DFT results

[HSE] HfZrO4 in Pc, Sc on Hf's site next to interstitial H, polar orthorhombic phase, Hf and Zr in alternate (001) planes, charge -1, spin 1/2, about C1 symmetry (remark: this charge is never the stable one): total hydrogen spin population = 0.19 electrons, total hafnium spin population = 0.09 electrons, total oxygen spin population = 0.26 electrons, total scandium spin population = 0.00 electrons, total zirconium spin population = 0.45 electrons
[r²SCAN on HSE06 geometries] zircon (ZrSiO4), La–H complex (La_Zr–H_i), charge -1, spin 1/2, about C1 symmetry (remark: this charge is never the stable one): total hydrogen spin population = 0.01 electrons, total lanthanum spin population = 0.00 electrons, total oxygen spin population = 0.20 electrons, total silicon spin population = 0.02 electrons, total zirconium spin population = 0.76 electrons
[DD-PBE0 on HSE06 geometries] ferroelectric orthorhombic HfO2, Ti–H complex (Ti_Hf–H_i), charge +2, spin 1/2, about C1 symmetry (remark: the electron may be partly the host's own): total hydrogen spin population = 0.00 electrons, total hafnium spin population = -0.02 electrons, total oxygen spin population = 1.06 electrons, total titanium spin population = -0.04 electrons
[r²SCAN on HSE06 geometries] ZB InP, H interstitial (H_i), charge 0, spin 1/2, about C3v symmetry (remark: this charge is never the stable one): total hydrogen spin population = 0.12 electrons, total indium spin population = 0.48 electrons, total phosphorus spin population = 0.40 electrons
[PBEsol on HSE06 geometries] monoclinic ZrO2 in P2_1/c, Sc–H complex (Sc_Zr–H_i), charge +1, spin 1/2, about C1 symmetry (remark: a lower, rearranged state exists): total hydrogen spin population = 0.00 electrons, total oxygen spin population = 1.05 electrons, total scandium spin population = -0.01 electrons, total zirconium spin population = -0.04 electrons
[HSE] quartz (SiO2) in P3_221, S–H complex (S_O–H_i), charge 0, spin 1/2, about C1 symmetry (remark: this charge is never the stable one): total hydrogen spin population = 0.72 electrons, total oxygen spin population = 0.11 electrons, total sulfur spin population = 0.15 electrons, total silicon spin population = 0.02 electrons